Calculated properties

According to DFT (r2SCAN), Ag2MgSnS4 (space group I-4) has a conduction-band effective mass of 0.22 m_0.